| Crystal | Symmetry | Theory | Result |
|---|---|---|---|
| sodium magnesium cadmium chloride (Na2MgCdCl6) | R3 | r2SCAN meta-GGA | cadmium 4d occupation number per atom 10; VBM-referenced center of mass of the occupied Cd 4d partial DOS -6.36 eV; chlorine 3p occupation number per atom 5.7; VBM-referenced center of mass of the occupied Cl 3p partial DOS -1.08 eV |
| LaBiO3 | R3c | r2SCAN meta-GGA | lanthanum 5d occupation number per atom 1.2; VBM-referenced center of mass of the occupied La 5d partial DOS -2.42 eV; lanthanum 4f occupation number per atom 0.2; VBM-referenced center of mass of the occupied La 4f partial DOS -1.53 eV; bismuth 6s occupation number per atom 1.7; VBM-referenced center of mass of the occupied Bi 6s partial DOS -7.94 eV |
| potassium copper zirconium telluride (KCuZrTe3) | P21/m | r2SCAN+rVV10 | tellurium 5s occupation number per atom 1.8; VBM-referenced center of mass of the occupied Te 5s partial DOS -11.31 eV; tellurium 5p occupation number per atom 4.7; VBM-referenced center of mass of the occupied Te 5p partial DOS -2.86 eV |
| magnesium hafnium zirconium nitride (MgHfZr2N4) | P2/m | r2SCAN meta-GGA | hafnium 5d occupation number per atom 2.3; EF-referenced center of mass of the occupied Hf 5d partial DOS -4.77 eV; zirconium 4d occupation number per atom 2.4; EF-referenced center of mass of the occupied Zr 4d partial DOS -4.43 eV; nitrogen 2p occupation number per atom 4.3; EF-referenced center of mass of the occupied N 2p partial DOS -4.89 eV |
| Mg4Ru2GeSi | P-6m2 | r2SCAN meta-GGA | silicon 3p occupation number per atom 3.3; EF-referenced center of mass of the occupied Si 3p partial DOS -3.32 eV |
| BiCa4AsI2 | P2/m | r2SCAN+rVV10 | bismuth 6s occupation number per atom 1.8; VBM-referenced center of mass of the occupied Bi 6s partial DOS -9.80 eV; bismuth 6p occupation number per atom 5.0; VBM-referenced center of mass of the occupied Bi 6p partial DOS -1.07 eV; arsenic 4s occupation number per atom 1.8; VBM-referenced center of mass of the occupied As 4s partial DOS -9.61 eV |
| La2Pt4In3Si | P-4m2 | r2SCAN meta-GGA | lanthanum 5d occupation number per atom 2.0; EF-referenced center of mass of the occupied La 5d partial DOS -2.54 eV; lanthanum 4f occupation number per atom 0.2; EF-referenced center of mass of the occupied La 4f partial DOS -1.84 eV; platinum 5d occupation number per atom 9.0; EF-referenced center of mass of the occupied Pt 5d partial DOS -3.36 eV |
| RbCr(C2O4)2·2H2O | C2/m | r2SCAN+U | rubidium 4p occupation number per atom 6.0; VBM-referenced center of mass of the occupied Rb 4p partial DOS -8.35 eV; chromium 3d occupation number per atom 4.1; VBM-referenced center of mass of the occupied Cr 3d partial DOS -2.17 eV; hydrogen 1s occupation number per atom 0.4; VBM-referenced center of mass of the occupied H 1s partial DOS -7.88 eV |
| francium potassium chromium chloride (Fr2KCrCl6) | Fm-3m | r2SCAN+U+rVV10 | potassium 3p occupation number per atom 6.0; VBM-referenced center of mass of the occupied K 3p partial DOS -11.38 eV; chromium 3d occupation number per atom 4.4; VBM-referenced center of mass of the occupied Cr 3d partial DOS -1.72 eV; chlorine 3p occupation number per atom 5.6; VBM-referenced center of mass of the occupied Cl 3p partial DOS -1.25 eV |
| yttrium cobalt germanide (YCo6Ge6) | Immm | r2SCAN meta-GGA | germanium 4p occupation number per atom 2.9; EF-referenced center of mass of the occupied Ge 4p partial DOS -4.18 eV |
| HfMn2B2 | I4/mmm | r2SCAN meta-GGA | hafnium 5d occupation number per atom 3.0; EF-referenced center of mass of the occupied Hf 5d partial DOS -3.68 eV; manganese 3d occupation number per atom 5.7; EF-referenced center of mass of the occupied Mn 3d partial DOS -3.18 eV; boron 2p occupation number per atom 2.8; EF-referenced center of mass of the occupied B 2p partial DOS -4.12 eV |
| intermetallic La2Rh4InGa3 | P-4m2 | r2SCAN meta-GGA | lanthanum 5d occupation number per atom 1.9; EF-referenced center of mass of the occupied La 5d partial DOS -2.69 eV; lanthanum 4f occupation number per atom 0.2; EF-referenced center of mass of the occupied La 4f partial DOS -1.81 eV; rhodium 4d occupation number per atom 8.4; EF-referenced center of mass of the occupied Rh 4d partial DOS -2.40 eV |
| cesium cobalt gold iodide (Cs2CoAuI6) | Fmmm | r2SCAN+U+rVV10 | cesium 5p occupation number per atom 6.0; VBM-referenced center of mass of the occupied Cs 5p partial DOS -7.95 eV; cobalt 3d occupation number per atom 7.4; VBM-referenced center of mass of the occupied Co 3d partial DOS -3.98 eV; gold 5d occupation number per atom 9.5; VBM-referenced center of mass of the occupied Au 5d partial DOS -3.75 eV |
| barium palladium germanide (BaPd2Ge2) | P4/nmm | r2SCAN meta-GGA | barium 5p occupation number per atom 6.0; EF-referenced center of mass of the occupied Ba 5p partial DOS -13.22 eV; palladium 4d occupation number per atom 9.3; EF-referenced center of mass of the occupied Pd 4d partial DOS -3.32 eV; germanium 4s occupation number per atom 1.6; EF-referenced center of mass of the occupied Ge 4s partial DOS -8.40 eV |
| RbPN2 | C2/c | r2SCAN meta-GGA | rubidium 4p occupation number per atom 6.0; VBM-referenced center of mass of the occupied Rb 4p partial DOS -10.75 eV; phosphorus 3p occupation number per atom 1.3; VBM-referenced center of mass of the occupied P 3p partial DOS -5.95 eV; nitrogen 2p occupation number per atom 4.3; VBM-referenced center of mass of the occupied N 2p partial DOS -3.33 eV |
| intermetallic Sc4MnAg3 | P4/mmm | r2SCAN meta-GGA | scandium 3d occupation number per atom 1.9; EF-referenced center of mass of the occupied Sc 3d partial DOS -1.61 eV; manganese 3d occupation number per atom 5.5; EF-referenced center of mass of the occupied Mn 3d partial DOS -3.11 eV; silver 4d occupation number per atom 9.7; EF-referenced center of mass of the occupied Ag 4d partial DOS -5.34 eV |